First-principles data

Crystal, Space group, Theory, Result
BaSrIn₂N₂, #74, SCAN+rVV10, density of states N(E) averaged over approximately E_F ± 0.4 eV 0.200 states/eV per atom
hcp Al, #194, GGA-PBEsol, density of states N(E) averaged over approximately E_F ± 0.4 eV 0.429 states/eV per atom
RhIn₂, #140, AM05, density of states N(E) averaged over approximately E_F ± 0.4 eV 0.497 states/eV per atom
Sn₂Ge₇CSi₂, #1, GGA-PBEsol, density of states N(E) averaged over approximately E_F ± 0.4 eV 0.110 states/eV per atom
CaLaPb₆, #225, DFT-LDA, density of states N(E) averaged over approximately E_F ± 0.4 eV 0.492 states/eV per atom; highest Gamma-point phonon wavenumber of the calculated cell 154.2 cm⁻¹
NiZnAl₄, #141, r²SCAN+rVV10, density of states N(E) averaged over approximately E_F ± 0.4 eV 0.295 states/eV per atom
Y₂SiTe, #12, optB88-vdW, density of states N(E) averaged over approximately E_F ± 0.4 eV 0.327 states/eV per atom
MgCdPd₃Si, #160, optB88-vdW, density of states N(E) averaged over approximately E_F ± 0.4 eV 0.288 states/eV per atom
Nb₂SeS₃, #164, r²SCAN+rVV10, density of states N(E) averaged over approximately E_F ± 0.4 eV 0.515 states/eV per atom; mixing energy relative to NbSe₂ and NbS₂ in the P3̄m1 structure -0.535 meV per atom
SrCu₂O₃, #59, optB88-vdW, density of states N(E) averaged over approximately E_F ± 0.4 eV 0.297 states/eV per atom
Mg₂Sc₂Zn, #139, r²SCAN+rVV10, density of states N(E) averaged over approximately E_F ± 0.4 eV 0.767 states/eV per atom
Au, Im-3m, WC, density of states N(E) averaged over approximately E_F ± 0.4 eV 0.286 states/eV per atom